Calculated properties

| compound | space group | case | theory | remark | result |
|---|---|---|---|---|---|
| uncovered GaN (10-10) crystal face | - | etch step (*N)2(*NH)GaCl → the surface without it + GaCl(g) (GaCl leaving; once the site has reacted with 1 HCl), in-plane cell area of 0.99 nm² | HSE06-D3(BJ)//r²SCAN+rVV10 | not checked against measurements; it's only for a move to another site | reaction energy (to the adsorbed products, before desorption) 3.66 eV |
| gas-phase dissociative electron attachment e⁻ + SiH3(OtBu) → SiH2(OtBu) + H⁻ | - | - | PBE0-D3(BJ)//ωB97X-D3(BJ) | not checked against measurements | thermochemical threshold E_th(0 K) 3.11 eV |
| low-density amorphous InGaZnO4 (5.53 g/cm³) | - | O atom (bonded to 1 In, 1 Ga and 1 Zn; 2.83 Å from the defect) at an O vacancy (charge +2; the missing O was bonded to 2 In, 1 Ga and 1 Zn; nearest metals Zn at 2.2 Å, In at 2.5 Å, In at 2.6 Å, Ga at 3.0 Å and Ga at 3.3 Å) | LAK on r²SCAN geometries | such values missed their lab check; a learned potential made the glass; includes a lasting rearrangement of the glass | ¹⁷O NMR quadrupolar coupling parameter C_Q 5.11 MHz |
| surface reaction SiCl4_ads → SiCl3_ads + Cl_ads on single-crystal Rh(211) | - | - | r²SCAN+rVV10//rev-vdW-DF2 | the same calculation in rev-vdW-DF2 missed its lab check; the saddle is mainly another motion than the bond's breaking; the slab's lower magnetic state isn't used; further bonds break past the saddle | activation energy from the adsorbed reactant 0.09 eV; saddle-point energy with respect to the gaseous reactant -1.00 eV |
| surface reaction CH3C(O)NCH_ads → CH3C(O)NC_ads + H_ads on single-crystal Co(0001) | - | - | optB88-vdW//rev-vdW-DF2 | not checked against measurements | reaction energy for separately adsorbed reactants and products -0.29 eV |
| Ru_i in amorphous Si3N4 | - | most stable site in each amorphous cell, cell-averaged | PBEsol on r²SCAN geometries | not checked against measurements; a learned potential made the glass; the guest binds to a flaw of the glass in some cells; inside a band | E(3+/2+) - E_VBM -0.28 eV |
| P4mm PbTiO3(001) ferroelectric capacitor with RuO2-terminated SrRuO3(001) top and bottom electrodes in short circuit | - | 17 cation planes thick, ending in PbO, cubic perovskite SrRuO3 strained to fit the film, abrupt single-domain model, with Ba in place of all the outermost cations at its top interface, at the top electrode | LDA on r²SCAN+rVV10 geometries | the same calculation in r2SCAN+rVV10 missed its lab check; carriers spilled into the film in r2SCAN+rVV10, so barriers and fields reflect a pinned band edge, not the interface; sensitive to spin; a band edge is near the Fermi level in r2SCAN+rVV10, so carriers may spill into the film; includes any change in the interface's bonding | ferroelectric modulation of the electron barrier height (polarisation away from minus towards the electrode) 1.49 eV |
| an extra F atom in amorphous Mo2C | - | mean over cells | r²SCAN on a learned potential's geometries | an unconverged hop may be higher; a learned potential made the glass | mean hop length along the easiest endless path 1.4 Å |
| rhodium aluminide | Pm-3m | neutral Rh vacancy, Rh chemical potential set to that of the pure element | r2SCAN | not checked against measurements | ΔE_f 1.96 eV |
| isolated neutral Fe–Br atom pair | - | lowest state found, head-on (180° c.m. scattering), c.m. energies | scalar-relativistic PBE0 | not checked against measurements | distance of closest approach r_0 at E = 1000 eV 0.565 Å; distance of closest approach r_0 at E = 3000 eV 0.3927 Å |
| shorted Hf0.5Zr0.5O2-based FeCAP (Pca21 phase, (001) orientation) with Mo(001) electrodes | - | 8 cation planes thick, ordered alloy, bcc Mo strained to fit the film, abrupt single-domain model, polarization counted from cubic fluorite, at the interface that the polarization points toward | r²SCAN+rVV10 | not checked against measurements; the electrode is strained by up to 5.6% | interplanar distance from the film's interfacial cation layer to the nearest electrode plane 2.37 Å; buckling of the first electrode layer 0.24 Å; Bader charge per unit area of the electrode half nearer the interface 0.16 e/nm²; Bader atomic charge averaged over the film's outermost O atoms -1.29 e; signed distance from the film's outermost cation plane to its outermost oxygen atom (outward positive) 0.65 Å |
| O-deficient, Sc-doped monoclinic Hf0.5Zr0.5O2 (P21/c), 6.25% of cation sites holding Sc and 1.56% of O sites empty for charge neutrality | - | epitaxially strained to the (111) plane of the polar phase at -2% biaxial strain, in its own lowest-energy orientation, single Hf15Zr15Sc2O63 SQS | r2SCAN | not checked against measurements; the monoclinic phase is strongly distorted | ⟨ε^S⟩, static relative permittivity 21.6; ε_r,⊥ (static, clamped), long axis ~55° and twofold axis ~55° to the film's normal, normal within its acute angle 21.4; ε_∞ (mean) 4.67; lowest principal clamped static permittivity ε^S 16.3; middle principal static relative permittivity at fixed strain 21.3; highest principal static relative permittivity at constant strain 27.2 |